compound; space group; system; functional; remark; result
orthorhombic iridium; Cmcm; -; DFT-PBEsol; -; "density of states within about 0.4 eV of the Fermi energy 1.181 states/eV per atom; highest Γ-point phonon frequency of the simulation cell 203.0 cm⁻¹"
rhombohedral Al2Ga2BP5; R3m; same cell size and shape as Ga2Al2BAs5; PET-OMAD-S (machine-learned potential); -; lowest zone-center optical phonon frequency (negative if imaginary) 59.82 cm⁻¹
zinc-blende SiGe; F-43m; +1% [110] uniaxial strain; DFT-r2SCAN; -; volume per atom 21.4 Å^3/atom
MnP-type palladium monosilicide; Pnma; (001)-plane biaxial strain: -3%; DFT-HSE06; -; "density of states within about 0.2 eV of the Fermi energy 0.235 states/eV per atom; E(ε) − E(0) 19.30 meV/atom; ⟨σ_∥⟩ (tension positive) -7.095 GPa"
TiCr3Al2; P4/mmm; -; DFT-r2SCAN; doubtful; bulk modulus 123 GPa
trigonal SiGe2; P-3m1; -; DFT-PBEsol; -; ΔH_f 0.01 eV/atom
cubic AuPdYMg; F-43m; -; DFT-HSE06; -; "density of states within about 0.2 eV of the Fermi energy 0.480 states/eV per atom; average band velocity magnitude at E_F 8.386 10⁵ m/s"
AuPS2; Cm; -; PET-OMAD-S+D3(BJ) (machine-learned potential); -; volume per atom 19.5 Å^3/atom
trigonal InAu2PdSb; P3m1; same cell size and shape as PdNi2InSb; DFT-r2SCAN; -; lowest zone-center optical phonon frequency (negative if imaginary) 96.70 cm⁻¹
orthorhombic GeSiO4; Cmmm; (001)-plane biaxial strain: -2%; EV93; -; theoretical lowest direct bandgap 3.813 eV
Cd2Hg4SeS5; Cm; -; DFT-PBEsol; -; "isotropic aggregate V_S 1.515 km s⁻¹; Debye temperature from elastic constants 172.5 K"
Mg3Be2CdTe6; Cm; -; DFT-PBEsol; -; volume per atom 29.3 Å^3/atom
monoclinic ZnPb3STe2Se; Pm; -; DFT-PBEsol; -; m_e* 0.20 m₀
orthorhombic GaTl2In3Pd6; Cmmm; -; DFT-HSE06; -; theoretical band gap E_g 0.00 eV
chalcopyrite BeGeP2; -; -; DFT-PBEsol; -; theoretical band gap E_g 0.74 eV
Al3BN3P; P3m1; -; DFT-PBEsol; -; lowest zone-center optical phonon frequency (negative if imaginary) 135.0 cm⁻¹